MoF6 adsorbed on a full inhibitor layer of butylphosphonic acid (bound by BuPO3H2 + OH* → PC4H10O3* + H2O; 3.4 per nm²), less one molecule per cell, on a-SiO2 slab with 4.1 surface OH per nm² (1.45 nm² cell) was studied in HSE06-D3(BJ)//r²SCAN+rVV10 (remark: not checked against measurements; includes a rearrangement of the surface; one patch of a glass that a learned potential made; the slab has a lower form), where its non-dissociative adsorption energy (negative if bound) equals -0.97 eV.